the study of a defect in HSE06 (with r2SCAN+rVV10's lattice and size correction) gives a tellurium-for-antimony substitution in monoclinic USb2O6 (#12) a deepest defect level from the nearest band edge (HSE06) of 0.98 eV and an EC − ED of the dopant (HSE06) of 0.98 eV.